Simulation summary

When Ge in place of Ga at the interface of ErAs(001) on GaAs(001), ending in As (1.56×10¹⁴ per cm²) is calculated with DFT-r2SCAN (remark: the Fermi level reaches a band edge; a lone dopant may differ; an idealized interface; this method failed its lab check on Si and Ge), the n-type SBH is 0.52 eV and the barrier height for hole injection from the contact is 0.44 eV.
When largely disordered Hf3Ni on amorphous Al2O3 with 7 O/nm² between them is calculated with DFT-r2SCAN (remark: a learned potential made the glass), the work function of the separated electrode is 3.733 eV.
We ran DFT-r2SCAN on the interface between ZrCu₅ and c-BN (110) and found that its interfacial energy is 3.48 J m-2.
When Pnma YF₃ (111) deposited on Fm3̄m Rh (110) is calculated with r2SCAN+rVV10 (remark: an idealized interface; this method failed its lab check), the high-frequency (clamped-ion) inverse interface capacitance is 1.5 m²/F and the frozen-ion interfacial contribution to the equivalent oxide thickness is 0.5 angstrom.